crystal  symmetry  case  method  result
monoclinic cesium silver sulfide (CsAg$_3$S$_2$)  No. 12  -  DFT-r2SCAN  electronic dielectric permittivity ε$_{el}$ (r2SCAN meta-GGA) 6.34
rhombohedral Ge$_3$Se$_4$  No. 166  -  r²SCAN+rVV10  bulk modulus 44 GPa
tetragonal ordered Mg$_{0.5}$Cd$_{0.5}$S  No. 122  -  r²SCAN+rVV10  bulk modulus 62 GPa
monoclinic intermetallic Mn$_{24}$Ni$_5$  No. 5  -  DFT-r2SCAN  lowest antisite pair formation energy -0.87 eV
monoclinic zirconium nitride (Zr$_5$N$_2$)  No. 15  compare: elements  DFT (LDA)  DFT-LDA bandgap E$_g$ 0.00 eV
tetragonal La$_4$GeSe$_3$(101) surface  No. 139  -  DFT-PBEsol  specific surface energy 0.88 J m⁻²
Tl2Ba3O6  I4/mmm  -  r²SCAN+rVV10  equilibrium crystal shape (ECS) elongation 1.22; equilibrium crystal shape (ECS) flatness 1; percentage area of the main crystallographic form in the equilibrium habit 43 %; mean specific surface energy of the Wulff polyhedron 0.80 J m⁻²; E$_{form}$ (5 nm NP) -1.893 eV atom⁻¹; Wulff crystal sphericity 0.932
tetragonal WSrO$_4$  -  -  derived from a search for surface states (r²SCAN)  bulk bandgap retention at the surface with a semilocal functional 99 %